DFT results

wurtzite GaN, calcium–gallium defect pair (Ca_{Ga}–Ga_{i}), charge 0, atom: Ca with 4 N at 2.21 to 2.26 Å, part of the defect by PBEsol ΔSCF on r2SCAN geometries (remark: such values missed their lab check, which had only other elements) → Ca 2p core-level shift with respect to Ca_Ga in the -1 charge state 0.68 eV